Computed values

Compound & Space group & Theory & Volume-specific absorption cross-section σ_abs/V of a small sphere in H₂O (400–700 nm) [μm²/μm³] & Volume-specific absorption cross-section σ_abs/V of a small sphere in H₂O (700–1350 nm) [μm²/μm³] \\
\hline
MoMnPt6 & P4/mmm & DFT-r2SCAN & 8.7 & 2.5 \\
LaB6 & Pm-3m & DFT-r2SCAN & 10 & 26 \\
Sc2HfSi2 & No. 127 & DFT-r2SCAN & 16 & 8.0 \\
Eu2CdTl & No. 225 & DFT-r2SCAN & 20 & 7.0 \\
CaPtSn2 & No. 63 & DFT-r2SCAN & 15 & 7.2 \\
TiTa3Mo & Cm & DFT-r2SCAN & 14 & 4.3 \\
BaZnIn3 & I4mm & DFT-r2SCAN & 13 & 5.3 \\
SrAgAl4 & No. 63 & DFT-r2SCAN & 11 & 3.7 \\
Ba2AuGeSi2 & Fmmm & DFT-r2SCAN & 12 & 5.7 \\
Sr2Au5Ga2 & No. 123 & DFT-r2SCAN & 22 & 3.8 \\
Ta3Ru4Ga & P4/mmm & DFT-r2SCAN & 7.2 & 3.8 \\
Ba3Pd6In5 & No. 71 & DFT-r2SCAN & 24 & 6.2 \\
Y2NiAu3 & No. 25 & DFT-r2SCAN & 24 & 6.4 \\
BaPdCuGe2 & No. 119 & DFT-r2SCAN & 26 & 8.6 \\
Sc4ZrP5 & No. 71 & DFT-r2SCAN & 12 & 7.5 \\
YCoGa4 & No. 63 & DFT-r2SCAN & 12 & 4.4 \\